DFT results

Task: estimate the HSE06 + spin-orbit coupling result for Si0.28125Ge0.71875/Si0.75Ge0.25 on Si0.75Ge0.25(001).
Answer: electron barrier from the first layer into the second -0.216 eV, hole barrier from the first layer into the second 0.485 eV, calculated first layer's gap 0.750 eV and calculated second layer's gap 1.020 eV

Task: estimate the HSE06 + spin-orbit coupling result for InP0.625Sb0.375/InAs on InAs(001).
Answer: electron barrier from the first layer into the second -0.442 eV, hole barrier from the first layer into the second 0.211 eV, calculated first layer's gap 0.531 eV and calculated second layer's gap 0.300 eV

Q: What does HSE06 + spin-orbit coupling give for the interface of AlAs1−xSbx (x = 0.8125) with In0.6875Ga0.3125As0.375Sb0.625, pseudomorphic on GaSb(001)?
A: The electron barrier from the first layer into the second is -0.859 eV, the hole barrier from the first layer into the second is -0.429 eV, the calculated first layer's gap is 1.441 eV and the calculated second layer's gap is 0.153 eV.

Task: estimate the HSE06 + spin-orbit coupling result for the interface of Zn0.125Cd0.8125Mg0.0625Te with HgxMg1−xTe (x = 0.375), pseudomorphic on CdTe(110).
Answer: electron barrier from the first layer into the second -0.076 eV, hole barrier from the first layer into the second 0.155 eV, calculated first layer's gap 1.331 eV and calculated second layer's gap 1.409 eV